Simulation summary

At the WC level, In2AlGaTe4 in I-42m shows a volume of 30 Å³/atom.
At the PBEsol level, Ba2TlTaO6 in Fm-3m (-0.8% uniaxial strain along [001]) shows a lowest optical phonon at the zone centre (negative if imaginary) of -115.7 cm⁻¹.
According to r2SCAN, Ta2PtAl3 in R-3m (using the Ta2CoAl3 cell parameters) has a resistivity from phonons at 300 K (in the basal plane) of 16.61 μΩ cm, a resistivity from phonons at 300 K (along c) of 11.97 μΩ cm, an electron-phonon coupling constant λ of 0.213 and an electrons' mean free path at 300 K of 11.19 nm.
According to PBEsol, Hf3ZrH8 in I4/mmm has a volume of 9 Å³/atom.
At the optB88-vdW level, Fr2MgZnI6 in P-3m1 shows a mean electron mass of 0.61 m_e.
According to PBEsol+D3(BJ), InSbS3 in Cmc21 ([010] axis strained uniaxially by -2.4%) has a volume of 22 Å³/atom.
According to r2SCAN, LiLaOS in P4/nmm has a mean lattice thermal conductivity at 300 K of 8.487 W/(m K), a lattice thermal conductivity across the c axis at 300 K of 11.13 W/(m K) and a mean lattice thermal conductivity at 300 K with a single isotope of each element of 8.684 W/(m K).
According to PBEsol, Ta8Au in I4/mmm has a volume of 18 Å³/atom.